According to B2GP-PLYP-D3(BJ)//ωB97X-D3(BJ), the gas-phase dissociation PH2(SiMe3) → PH(SiMe3) + H (remark: not checked against measurements) has a bond dissociation energy at 0 K of 3.38 eV.